Calculated properties

* bulk solid phase of HfF$_4$ (C2/c), etch reaction HfF4(s) + 4 CH3SH(g) → Hf(SCH3)4(g) + 4 HF(g): rev-vdW-DF2//r2SCAN+rVV10 (remark: only r2SCAN+rVV10 has a lab check's verdict) overall energy of reaction per atom etched 5.56 eV
* Pt (Fm$\bar{3}$m, cubic), Pt-site Mg impurity at the 60° dislocation (b = 1/2⟨110⟩), Burgers vector 1/2⟨110⟩, line along ⟨110⟩, glide plane (111), one defect per 8.3 Å of line: PBEsol (remark: the same calculation in r2SCAN missed its lab check in other metals) binding energy to the dislocation (positive = attractive) 0.08 eV
* corundum (Al$_2$O$_3$), chlorine replacing oxygen complexed with silicon replacing aluminum (Cl$_\text{O}$–Si$_\text{Al}$), charge -1, spin 1/2, about C1 symmetry, nucleus: O with 4 Al at 1.87 to 1.98 Å, 2.72 Å from the atom with the most spin: DD-PBE0 on HSE06 geometries ¹⁷O Fermi contact term -23.2 MHz, ¹⁷O anisotropic HFCC A$_{aniso}$ (A∥ = A$_{iso}$ + 2A_aniso) -2.91 MHz, electric quadrupole interaction constant eQV_zz/h of O-17 2.62 MHz, Voronoi atomic spin population ρ 0.021 electrons
* a-In-Ga-O (cation ratio In:Ga = 3:1), Ga atom (bonded to 4 O at 1.85 to 1.90 Å), defect-free, quenched sample 8: HSE06 on r2SCAN geometries (remark: such values missed their lab check; a learned potential made the glass) NQCC C_Q for Ga-71 22.1 MHz